DFT results

| Compound | System | Functional | Mean BEC of Si [e] | Mean BEC of Zr [e] | Mean BEC of Ce [e] | Mean BEC of O [e] |
|---|---|---|---|---|---|---|
| tetragonal (P42/nmc) ZrO2 co-doped with 3.12 at.% Si and 3.12 at.% Ce (cation basis) | σ = 0, single SQS configuration, Zr30SiCeO64 | r2SCAN+rVV10 | 3.79 | 5.45 | 5.37 | -2.70 |